First-principles data

When trigonal HgCd2Se2Te (No. 156) is calculated with OFR2 (remark: doubtful: it includes the strain energy of another functional's geometry), the formation enthalpy is -0.46 eV atom⁻¹. We ran PET-OMAD-S (machine-learned potential) on a neutral native P interstitial (P_i) in tetragonal Pt3RuLa2P4 (No. 115) (30-atom supercell, elemental reference states) and found that its formation enthalpy is 1.65 eV.